formula  symmetry  case  method  remark  result  experiment
half-Heusler LuPtBi  No. 216  -  rev-vdW-DF2  -  density of states within about 0.2 eV of the Fermi level 0.078 states/eV per atom  -
Mn₂NCl  No. 166  -  DFT-PBE  not the ground state  density of states within about 0.2 eV of the Fermi level 0.592 states/eV per atom; mean Fermi velocity 2.493 10⁵ m/s; largest spin moment on one atom 2.739 μB  -
Pt3Ge  C2/m  at 6 GPa  DFT-PBE  doubtful  density of states within about 0.2 eV of the Fermi level 0.247 states/eV per atom  -
Mg2PdAl  F-43m  on the lattice of Li2PdAl  revPBE  -  density of states within about 0.2 eV of the Fermi level 0.236 states/eV per atom; mean Fermi velocity 10.34 10⁵ m/s  -
Co₂CuAl  No. 187  -  MS2  -  density of states within about 0.2 eV of the Fermi level 0.440 states/eV per atom; mean Fermi velocity 4.049 10⁵ m/s; spin polarisation near the Fermi level -13.29 %; largest spin moment on one atom 1.473 μB  -
NbPtS₂Se₂  No. 12  -  DFT (LDA)  -  density of states within about 0.2 eV of the Fermi level 0.593 states/eV per atom  -
tungsten monocarbide (WC)  No. 186  under biaxial strain of -1% in the (0001) plane  DFT-PBEsol  -  density of states within about 0.2 eV of the Fermi level 0.406 states/eV per atom; energy relative to the unstrained cell 2.162 meV/atom; mean in-plane stress, positive in tension -2.405 GPa  -
Sr₂TiNbO₆  No. 123  (001)-plane biaxial strain: -3%, cell clamped out of plane  DFT-PBE  -  density of states within about 0.2 eV of the Fermi level 0.185 states/eV per atom; energy relative to the unstrained cell 34.83 meV/atom; mean in-plane stress, positive in tension -15.27 GPa  -
LiRhAl₂  No. 225  constrained to the LiRhGa₂ lattice  MS2  -  density of states within about 0.2 eV of the Fermi level 0.369 states/eV per atom; mean Fermi velocity 8.245 10⁵ m/s  -
ordered Hf₀.₄Ti₀.₆N  No. 71  -  DFT-PBE  -  density of states within about 0.2 eV of the Fermi level 0.368 states/eV per atom  -
VB2  P6/mmm  on the lattice of TaB2  DFT-r2SCAN  -  density of states within about 0.2 eV of the Fermi level 0.553 states/eV per atom; mean Fermi velocity 3.873 10⁵ m/s; shear modulus (Hill average) 147.8 GPa; Young's modulus (Hill average) 330.3 GPa; elastic constant C11 460.6 GPa; elastic constant C12 40.69 GPa  unstrained VB2 (P6/mmm): Young's modulus = 510 GPa
Pd2Si  Fm-3m  -  DFT (LDA)  -  density of states within about 0.2 eV of the Fermi level 0.578 states/eV per atom; mean Fermi velocity 5.603 10⁵ m/s  -